Calculated properties

crystal, symmetry, system, theory, remark, substitution energy [eV]
CdHgSTe, "R3m, #160", "Bi(Te), 1 in 7", r²SCAN, doubtful: it includes the strain energy of another functional's geometry, 1.8
La₂O₃, "P3̄m1, #164", "F(O) (6-fold site), under -1% of biaxial strain in the (0001) plane, 1 in 18", GGA-PBEsol, -, 0.8
Pt₅TlSi, "P4/mmm, #123", "Pb(Tl), under +2.25% of biaxial strain in the (001) plane (on the ordered crystal's own axes), 1 in 4", DFT-LDA, doubtful: it includes the strain energy of another functional's geometry, -0.4
SiGe, "P1, #1", "Mg(Si) (site 3 of 4), 1 in 16", PET-OMat-S (machine-learned potential), -, 1.5
Mg3Zn3S5Se, P3m1, "Sb substituting for Zn (site 1 of 3), 1 in 12", PBE+rVV10L, doubtful: it includes the strain energy of another functional's geometry, 3.2
Ta₃S₂, "Aem2, #39", "Ti(Ta) (site 4 of 4), 1 in 24", GGA-PBE, -, -0.4
Ge₃C, "Cm, #8", "Sb(Ge) (site 1 of 12), 1 in 36", DFT-LDA, doubtful: it includes the strain energy of another functional's geometry, 0.9
GeSi3O8, C2/m, "F substituting for O (site 1 of 3), 1 in 24", SevenNet-0 (machine-learned potential), -, 0.8
SrHg, "Pm3̄m, #221", "In(Hg), 1 in 16", GGA-PBEsol, doubtful: it includes the strain energy of another functional's geometry, 0.2
Sb₂SeSTe, "P2/m, #10", "Pb(Sb) (next to 2 S, 1 Se and 3 Te), 1 in 16", r2SCAN+rVV10, doubtful: it includes the strain energy of another functional's geometry, -0.6
GaAl4As4Sb, Cm, "Ge substituting for As (site 4 of 4), 1 in 12", GGA-PBE, -, 1.5
MgZnO₂, "R3̄m, #166", "N(O), under +2.4% of biaxial strain in the (0001) plane ({111} on the underlying cubic axes), 1 in 14", RPBE, doubtful: it includes the strain energy of another functional's geometry, 5.1
MnS, "R3̄m, #166", "Fe(Mn), 1 in 14", GGA-PBEsol, -, 0.7
GaSb, "R3m, #160", "Si(Ga), under -1.5% of biaxial strain in the (111) plane, 1 in 16", PET-OMat-S (machine-learned potential), -, 1.0
Hf3Zr2S3Se7, P3m1, "Br substituting for S (site 3 of 3), 1 in 9", r2SCAN+D3(BJ), -, 0.5
PtCuAl₃, "P3m1, #156", "Fe(Pt), under +2% of biaxial strain in the (0001) plane, 1 in 9", PET-OMat-S (machine-learned potential), -, 1.5